DFT results

crystal & space group & case & theory & remark & result & experiment \\
\hline
ordered Ta$_{0.5}$Nb$_{0.5}$W$_3$ & Cmmm & - & PET-OMAD-S (machine-learned potential) & - & G$_{VRH}$ 99.53 GPa; VRH-averaged elastic modulus E 265.0 GPa; largest normal-mode wavenumber at the simulation cell's Brillouin-zone center 236.7 cm-1; total energy with respect to the P4/mmm-ordered phase -0.033 meV per atom; ν (Hill average) 0.331; longitudinal sound velocity v$_l$ (polycrystalline) 4.713 km/s & - \\
Hf3TiC2S2 & P-3m1 & P-3m1 order with 20% unlike pairs & PET-MAD-S 1.6 (machine-learned potential) & - & G$_{VRH}$ 124.3 GPa; VRH-averaged elastic modulus E 296.3 GPa; largest normal-mode wavenumber at the simulation cell's Brillouin-zone center 610.2 cm-1; total energy with respect to the P3m1-ordered phase -0.602 meV per atom; ν (Hill average) 0.192; longitudinal sound velocity v$_l$ (polycrystalline) 5.790 km/s & - \\
AgLuSe$_2$ & P$\bar{4}$2$_1$m & - & PET-OMat-S+D3(BJ) (machine-learned potential) & - & G$_{VRH}$ 31.24 GPa; VRH-averaged elastic modulus E 79.93 GPa; elastic stiffness constant C$_{11}$ 96.92 GPa; elastic stiffness constant C$_{12}$ 44.53 GPa; elastic stiffness constant C$_{13}$ 45.68 GPa; elastic stiffness constant C$_{33}$ 79.29 GPa & - \\
CoFeVTi & F$\bar{4}$3m & - & MACE-MPA-0 (machine-learned potential) & - & G$_{VRH}$ 44.90 GPa; VRH-averaged elastic modulus E 123.2 GPa; elastic stiffness constant C$_{11}$ 203.0 GPa; elastic stiffness constant C$_{12}$ 139.8 GPa; elastic stiffness constant C$_{44}$ 56.84 GPa; ν (Hill average) 0.372 & - \\
ordered Cd$_{0.25}$Zn$_{0.75}$O & Cm & - & SevenNet-0+D3(BJ) (machine-learned potential) & - & G$_{VRH}$ 29.57 GPa; VRH-averaged elastic modulus E 82.34 GPa; ν (Hill average) 0.393; longitudinal sound velocity v$_l$ (polycrystalline) 5.339 km/s; v$_t$ (polycrystal) 2.246 km/s; Debye temperature from elastic constants 320.0 K & - \\
Ca$_3$AsBrCl$_2$ & P4/mmm & on the lattice of Ca3PBrCl2 & PET-MAD-S 1.6+D3(BJ) (machine-learned potential) & - & G$_{VRH}$ 29.99 GPa; VRH-averaged elastic modulus E 73.57 GPa; elastic stiffness constant C$_{11}$ 108.3 GPa; elastic stiffness constant C$_{12}$ 10.68 GPa; elastic stiffness constant C$_{13}$ 12.30 GPa; elastic stiffness constant C$_{33}$ 116.5 GPa & - \\
Cu3Mg & Pm-3m & - & SevenNet-0 (machine-learned potential) & - & G$_{VRH}$ 30.18 GPa; VRH-averaged elastic modulus E 81.93 GPa; elastic stiffness constant C$_{11}$ 115.2 GPa; elastic stiffness constant C$_{12}$ 85.97 GPa; elastic stiffness constant C$_{44}$ 48.78 GPa; ν (Hill average) 0.357 & - \\
Li$_6$PO$_5$I & F$\bar{4}$3m & - & SevenNet-0 (machine-learned potential) & - & G$_{VRH}$ 28.43 GPa; VRH-averaged elastic modulus E 71.85 GPa; elastic stiffness constant C$_{11}$ 90.67 GPa; elastic stiffness constant C$_{12}$ 30.61 GPa; elastic stiffness constant C$_{44}$ 27.42 GPa; ν (Hill average) 0.264 & - \\
AlCu$_2$Nb & P6$_3$/mmc & - & PET-OMat-S (machine-learned potential) & - & G$_{VRH}$ 60.17 GPa; VRH-averaged elastic modulus E 158.9 GPa; elastic stiffness constant C$_{11}$ 222.0 GPa; elastic stiffness constant C$_{12}$ 124.6 GPa; elastic stiffness constant C$_{13}$ 93.82 GPa; elastic stiffness constant C$_{33}$ 259.3 GPa & - \\
Hg$_2$Cd$_2$Se$_3$Te & P3m1 & - & PET-MAD-S 1.6 (machine-learned potential) & - & G$_{VRH}$ 12.38 GPa; VRH-averaged elastic modulus E 33.97 GPa; elastic stiffness constant C$_{11}$ 62.61 GPa; elastic stiffness constant C$_{12}$ 37.33 GPa; elastic stiffness constant C$_{13}$ 30.24 GPa; elastic stiffness constant C$_{33}$ 76.19 GPa & - \\
MgK$_2$Cl$_2$I$_2$ & I4/mmm & at 1.5 GPa & PBEsol & - & G$_{VRH}$ 11.83 GPa; VRH-averaged elastic modulus E 31.03 GPa; elastic stiffness constant C$_{11}$ 53.91 GPa; elastic stiffness constant C$_{12}$ 20.33 GPa; elastic stiffness constant C$_{13}$ 13.38 GPa & - \\
GaCu$_8$ & I4/mmm & - & GFN1-xTB (tight binding) & - & G$_{VRH}$ 8.57 GPa; VRH-averaged elastic modulus E 24.54 GPa; elastic stiffness constant C$_{11}$ 66.16 GPa; elastic stiffness constant C$_{12}$ 53.83 GPa; elastic stiffness constant C$_{13}$ 58.84 GPa; elastic stiffness constant C$_{33}$ 69.46 GPa & - \\
Ga$_2$CoTi$_6$ & P$\bar{6}$2m & - & MACE-MPA-0 (machine-learned potential) & - & G$_{VRH}$ 49.13 GPa; VRH-averaged elastic modulus E 128.4 GPa; elastic stiffness constant C$_{11}$ 178.5 GPa; elastic stiffness constant C$_{12}$ 80.82 GPa; elastic stiffness constant C$_{13}$ 86.61 GPa; elastic stiffness constant C$_{33}$ 138.3 GPa & - \\
WMnB & P4/mbm & - & MACE-MPA-0 (machine-learned potential) & - & G$_{VRH}$ 124.8 GPa; VRH-averaged elastic modulus E 315.8 GPa; elastic stiffness constant C$_{11}$ 381.3 GPa; elastic stiffness constant C$_{12}$ 141.1 GPa; elastic stiffness constant C$_{13}$ 148.1 GPa; elastic stiffness constant C$_{33}$ 381.8 GPa & - \\
In$_3$P$_2$As & I$\bar{4}$m2 & - & PBEsol & - & G$_{VRH}$ 30.10 GPa; VRH-averaged elastic modulus E 77.82 GPa; elastic stiffness constant C$_{11}$ 109.7 GPa; elastic stiffness constant C$_{12}$ 28.87 GPa; elastic stiffness constant C$_{13}$ 49.44 GPa & - \\
RhYC & P4$_2$/mmc & - & PET-OMat-S (machine-learned potential) & - & G$_{VRH}$ 54.47 GPa; VRH-averaged elastic modulus E 143.9 GPa; elastic stiffness constant C$_{11}$ 379.0 GPa; elastic stiffness constant C$_{12}$ 61.97 GPa; elastic stiffness constant C$_{13}$ 81.40 GPa; elastic stiffness constant C$_{33}$ 133.5 GPa & - \\
HfPd7 & Fm-3m & at 3 GPa & SevenNet-l3i5 (machine-learned potential) & - & G$_{VRH}$ 62.50 GPa; VRH-averaged elastic modulus E 170.0 GPa; elastic stiffness constant C$_{11}$ 251.6 GPa; elastic stiffness constant C$_{12}$ 178.2 GPa; elastic stiffness constant C$_{44}$ 89.29 GPa; ν (Hill average) 0.360 & - \\
SrIn2O4 & R-3m & on the lattice of SrBi2O4 & r²SCAN+D3(BJ) & doubtful: a control may not isolate what it is meant to, or may not be quite as described & G$_{VRH}$ 28.97 GPa; VRH-averaged elastic modulus E 67.84 GPa; elastic stiffness constant C$_{11}$ 56.34 GPa; elastic stiffness constant C$_{12}$ 6.16 GPa; elastic stiffness constant C$_{13}$ 21.36 GPa; elastic stiffness constant C$_{33}$ 133.8 GPa & - \\
Cd$_4$SrGe$_3$ & P4/mmm & - & SevenNet-0 (machine-learned potential) & - & G$_{VRH}$ 8.39 GPa; VRH-averaged elastic modulus E 23.76 GPa; elastic stiffness constant C$_{11}$ 62.19 GPa; elastic stiffness constant C$_{12}$ 35.12 GPa; elastic stiffness constant C$_{13}$ 43.07 GPa; elastic stiffness constant C$_{33}$ 54.73 GPa & - \\
Pt$_3$Ti$_5$ & P$\bar{4}$m2 & - & PET-MAD-S 1.6 (machine-learned potential) & - & G$_{VRH}$ 73.46 GPa; VRH-averaged elastic modulus E 192.4 GPa; elastic stiffness constant C$_{11}$ 283.1 GPa; elastic stiffness constant C$_{12}$ 105.3 GPa; elastic stiffness constant C$_{13}$ 110.7 GPa; elastic stiffness constant C$_{33}$ 298.6 GPa & - \\
γ-CuBr & F-43m & - & PET-MAD-S 1.6 (machine-learned potential) & - & G$_{VRH}$ 10.99 GPa; VRH-averaged elastic modulus E 30.82 GPa; elastic stiffness constant C$_{11}$ 60.08 GPa; elastic stiffness constant C$_{12}$ 48.91 GPa; elastic stiffness constant C$_{44}$ 17.24 GPa; ν (Hill average) 0.402 & C11 43.5 GPa, C12 34.9 GPa, C44 14.7 GPa \\
xenon & Fm$\bar{3}$m & - & PET-OMat-S+D3(BJ) (machine-learned potential) & - & G$_{VRH}$ 1.25 GPa; VRH-averaged elastic modulus E 3.34 GPa; elastic stiffness constant C$_{11}$ 4.43 GPa; elastic stiffness constant C$_{12}$ 2.69 GPa; elastic stiffness constant C$_{44}$ 1.60 GPa; ν (Hill average) 0.330 & - \\
ordered Si$_{0.5}$Sn$_{0.5}$ & Pnnm & - & SevenNet-0 (machine-learned potential) & - & G$_{VRH}$ 16.72 GPa; VRH-averaged elastic modulus E 45.29 GPa; ν (Hill average) 0.354; H$_V$ (empirical estimate) 2.525 GPa; longitudinal sound velocity v$_l$ (polycrystalline) 4.106 km/s; v$_t$ (polycrystal) 1.950 km/s & - \\
Cu$_5$Cd$_2$S$_7$ & R3m & - & PET-OMat-S (machine-learned potential) & - & G$_{VRH}$ 11.49 GPa; VRH-averaged elastic modulus E 32.68 GPa; elastic stiffness constant C$_{11}$ 86.86 GPa; elastic stiffness constant C$_{12}$ 61.61 GPa; elastic stiffness constant C$_{13}$ 54.59 GPa; elastic stiffness constant C$_{33}$ 118.6 GPa & - \\
AlIn$_4$P$_4$Sb & Imm2 & - & GAM & - & G$_{VRH}$ 33.11 GPa; VRH-averaged elastic modulus E 82.72 GPa; ν (Hill average) 0.249; H$_V$ (empirical estimate) 5.000 GPa; longitudinal sound velocity v$_l$ (polycrystalline) 4.690 km/s & - \\
CoFe$_5$Mn$_2$ & P4mm & - & MACE-MPA-0 (machine-learned potential) & - & G$_{VRH}$ 79.80 GPa; VRH-averaged elastic modulus E 201.2 GPa; elastic stiffness constant C$_{11}$ 205.2 GPa; elastic stiffness constant C$_{12}$ 106.0 GPa; elastic stiffness constant C$_{13}$ 114.9 GPa; elastic stiffness constant C$_{33}$ 180.3 GPa & - \\
MnCdAl2 & I4/mmm & - & MACE-MPA-0 (machine-learned potential) & not the ground state & G$_{VRH}$ 25.42 GPa; VRH-averaged elastic modulus E 68.91 GPa; elastic stiffness constant C$_{11}$ 114.8 GPa; elastic stiffness constant C$_{12}$ 87.02 GPa; elastic stiffness constant C$_{13}$ 47.60 GPa; elastic stiffness constant C$_{33}$ 125.4 GPa & - \\
AuBa$_2$P & R3m & - & PET-OMat-S (machine-learned potential) & - & G$_{VRH}$ 12.45 GPa; VRH-averaged elastic modulus E 32.00 GPa; elastic stiffness constant C$_{11}$ 45.85 GPa; elastic stiffness constant C$_{12}$ 20.91 GPa; elastic stiffness constant C$_{13}$ 13.93 GPa; elastic stiffness constant C$_{33}$ 37.04 GPa & - \\
Rh$_4$FeSi$_2$ & R$\bar{3}$m & - & PET-OMat-S (machine-learned potential) & - & G$_{VRH}$ 79.44 GPa; VRH-averaged elastic modulus E 210.0 GPa; elastic stiffness constant C$_{11}$ 302.9 GPa; elastic stiffness constant C$_{12}$ 147.7 GPa; elastic stiffness constant C$_{13}$ 149.5 GPa; elastic stiffness constant C$_{33}$ 270.0 GPa & - \\
C$_{20}$H$_8$Se$_2$ & P2$_1$/c & - & SevenNet-0+D3(BJ) (machine-learned potential) & doubtful: it relaxed to a cell whose proportions differ from the given one's by over 8% & G$_{VRH}$ 5.34 GPa; VRH-averaged elastic modulus E 13.68 GPa; ν (Hill average) 0.280 & - \\
Hg$_2$Cd$_2$SeTe$_3$ & Fmm2 & - & Stillinger-Weber (force field) & - & G$_{VRH}$ 18.53 GPa; VRH-averaged elastic modulus E 48.85 GPa; ν (Hill average) 0.318; longitudinal sound velocity v$_l$ (polycrystalline) 3.151 km/s; v$_t$ (polycrystal) 1.628 km/s; Debye temperature from elastic constants 170.4 K & - \\
La4Au3Ge & Pmm2 & - & PET-OMat-S (machine-learned potential) & - & G$_{VRH}$ 13.87 GPa; VRH-averaged elastic modulus E 38.62 GPa; ν (Hill average) 0.392; longitudinal sound velocity v$_l$ (polycrystalline) 2.943 km/s; v$_t$ (polycrystal) 1.239 km/s; Debye temperature from elastic constants 137.3 K & - \\